Computed values

| crystal | symmetry | system | theory | remark | result |
|---|---|---|---|---|---|
| oxygen vacancy in amorphous Ga–Zn–O (Ga:Zn = 5:1) | - | mean of the samples | HSE06 | a learned potential made the glass; not checked against measurements | minimax barrier for long-range diffusion starting at the lowest-energy site, charge state +2 1.64 eV |
| *CH₃CO → *CH₂CO + *H on CO*-precovered Ir(111), 7.8 CO* nm⁻² | - | in-plane cell area 1.03 nm² | rev-vdW-DF2 | not checked against measurements; the layer rearranges into a higher form than its reference, and a lower one may exist | surface reaction energy ΔE, each adsorbate in its own cell 0.62 eV |
| substrate-free Hf₀.₅Zr₀.₅O₂ film 4 cation layers thick, cut parallel to the (110) plane of the tetragonal P42/nmc crystal | - | clean symmetry-constrained slab with alternating Hf and Zr planes, indexed to a 3.6 Å × 3.6 Å × 5.2 Å cell | r2SCAN+rVV10 | not checked against measurements; keeps its phase only while its symmetry is held | longitudinal surface stress along the 5.06 Å edge of the surface cell (negative if compressive) 4.18 N/m; surface stress σs perpendicular to the 5.06 Å cell vector (negative if compressive) 4.21 N/m; magnitude of the shear component of the surface stress along the 5.06 Å axis 0.02 N/m |
| bare Ru(0001) | - | (cyclopentadienyl)tris(dimethylamido)hafnium adsorbed on a full inhibitor layer of HCOOH (bound by HCOOH → CHO2* + ½ H2; 7.6 per nm²), less one molecule per cell,, 1.57 nm² cell | transition-state theory on optB88-vdW//r2SCAN+rVV10 | not checked against measurements; with estimated vibrations | Arrhenius activation energy of molecular desorption at 250 °C 1.09 eV; log10 of the rate constant for non-dissociative desorption in s⁻¹ at 150 °C 6.2; log10 of the rate constant for non-dissociative desorption in s⁻¹ at 250 °C 8.7; log10 of the rate constant for non-dissociative desorption in s⁻¹ at 350 °C 10.3 |
| hafnia | - | Hf primary knock-on atom (PKA), monoclinic baddeleyite structure, axes a < b < c, β = 99°, bonded to 7 O, 192-atom cell at 0 K, kicked along [1 0.27 -0.19], 39° from pointing at a bonded neighbour, on a line that passes 0.9 Å from the O atom 4.3 Å ahead | r2SCAN molecular dynamics | - | maximum excursion d_max of the primary knock-on atom (PKA) following a recoil of 9.95 eV 1.33 Å; maximum excursion d_max of the primary knock-on atom (PKA) following a recoil of 14.3 eV 2.32 Å; maximum excursion d_max of the primary knock-on atom (PKA) following a recoil of 17.2 eV 2.56 Å; maximum excursion d_max of the primary knock-on atom (PKA) following a recoil of 20.6 eV 2.71 Å; maximum excursion d_max of the primary knock-on atom (PKA) following a recoil of 24.8 eV 2.87 Å; maximum excursion d_max of the primary knock-on atom (PKA) following a recoil of 29.7 eV 3.02 Å |
| silicon | Fd3̄m | interstitial silver at an extrinsic stacking fault (ESF) on the (111) plane, q = +1 | r2SCAN (VASP) | not checked against measurements | minimum segregation energy over sites in or beside the fault (negative for attraction) -0.225 eV |
| hydroxylated monoclinic ZrO2(-111), with 4.5 bridging OH per nm² | - | reaction [C4H9S]* + Hf(NMe2)4 → NMe2* + [C4H9S]Hf(NMe2)3 (Hf(NMe2)4 = tetrakis(dimethylamido)hafnium) at a full inhibitor layer of butanethiol (bound by BuSH + OH* → C4H9S* + H2O; 3.0 per nm²), 1.33 nm² cell, gas at 10 Pa | transition-state theory on ωB97M-V//r2SCAN+rVV10 | not checked against measurements; no saddle was found; the products lie above the transition state; with estimated vibrations | log10 of the reaction probability at 250 °C -7.9 |
| bare Cu(111) | - | reaction SiMe3Cl → SiMe3* + Cl* (SiMe3Cl = chlorotrimethylsilane), 0.88 nm² cell | r2SCAN+rVV10 | this method missed its lab check on barriers | barrier height measured from the adsorbed state 0.96 eV; ETS − E(separated reactants) 0.39 eV |
| cubic yttria | Ia3̄ | silicon dopant on an yttrium site (Si(Y)), charge +1, C2 symmetry, local vibrational mode: the 2nd highest of 4 | RPBE at r2SCAN's lattice | its lab check passed, but had no case like this | harmonic wavenumber ν̃ 748 cm⁻¹ |
| wurtzite gallium nitride | P6₃mc | boron dopant on a gallium site (B(Ga)), neutral, defect concentration 1 × 10²⁰ cm⁻³ | HSE06 (partly with r2SCAN force constants) + T-matrix and Boltzmann transport | the same calculation in r2SCAN missed its lab check; from a small supercell, whose images affect the defect strongly | lattice thermal conductivity perpendicular to the c axis at 300 K 160 W/(m·K); lattice contribution to the thermal conductivity in the c direction at 300 K 153 W/(m·K) |
| W substituting for Pt in free-standing monolayer 1T-PtSe₂ | - | - | r2SCAN+rVV10 | not checked against measurements | formation energy when neutral (from bcc W and fcc Pt) 1.29 eV |
| low-density amorphous structure of InGaZnO₄ at 5.24 grams per cubic centimetre | - | O atom (bonded to 1 In, 1 Ga and 1 Zn; 3.15 Å from the defect) at an O vacancy (charge 0; the missing O was bonded to 1 In, 1 Ga and 1 Zn; nearest metals Zn at 1.6 Å, Ga at 1.8 Å, In at 2.5 Å, Zn at 2.6 Å and In at 3.1 Å) | LAK on r2SCAN geometries | such values missed their lab check; a learned potential made the glass | ¹⁷O quadrupolar coupling constant C_Q 4.96 MHz |
| a C dangling bond (backed by three Si, a C adatom over a second-layer C) with added H near the interface of SiO2 on the polar faces of 4H-SiC | - | 0.4 Å into the amorphous SiO2 from interface 1, the Si face, (0001), of 4H-SiC against SiO2 | HSE06 | one site in one model; this method missed its lab check | isotropic C1̄3 hyperfine coupling of the atom with the most spin at charge state +1 28.5 MHz |
| gaseous TaO2F | - | name: fluorodioxotantalum | binary-encounter-Bethe (BEB) theory on Hartree-Fock orbitals with an ωB97M-V threshold | not checked against measurements; Hartree-Fock's electronic state may differ from DFT's | electron-impact total ionization cross section (TICS) at 100 eV 7.63 Å²; electron-impact total ionization cross section (TICS) at 200 eV 6.70 Å²; electron-impact total ionization cross section (TICS) at 500 eV 4.27 Å²; electron-impact total ionization cross section (TICS) at 1000 eV 2.68 Å² |
| reaction H2* → 2 H* on Ni-terminated δ-Ni2Si(100) (axes b < a < c) | - | - | RPBE//rev-vdW-DF2 | not checked against measurements | surface reaction energy ΔE, each adsorbate in its own cell 0.01 eV |
| amorphous InGaZnO_x (In/Ga/Zn molar ratio 1/2/1) | - | Ga atom (with a share of the trapped electrons; neighbours O at 1.90, 1.90 and 1.91 Å; nearest metal In at 2.68 Å; 1.75 Å from the defect) at an O vacancy holding one H (charge -1; as H on metal; the missing O was bonded to 1 In and 2 Ga; nearest metals In at 1.6 Å, Ga at 1.7 Å, Ga at 2.0 Å, Zn at 3.4 Å and In at 3.8 Å) | LAK on r2SCAN geometries | such values missed their lab check; a learned potential made the glass; metals trap two of the electrons, and in HSE06 such forms are almost never as stable as charge +1; the sign means little, as η is near 1 | quadrupole interaction constant C_Q of the ⁷¹Ga nucleus 9.7 MHz; ηQ 0.97 |